DFT results

At the r2SCAN meta-GGA level, a Si dangling bond (backed by three Si, a centre of the Pb family) near the interface of SiO2/Si(001) (0.9 Å into the Si from interface 1, total charge 0, reaction: Si-H + HF → Si-F + H2) (remark: one path at one site in one model; only H's modes are counted; not checked against measurements) shows a zero-point energy of the transition state minus that of the reactant state, with hydrogen of -0.125 eV, a zero-point vibrational energy (ZPVE) correction to the forward barrier height, deuterium case of -0.089 eV, a ΔE_ZPE,rev (H) of 0.013 eV, a zero-point vibrational energy correction to the reverse activation barrier, deuterium isotope of 0.010 eV, a ZPE correction to the reaction energy (H) of -0.139 eV and a zero-point energy correction to the reaction energy, with deuterium of -0.098 eV.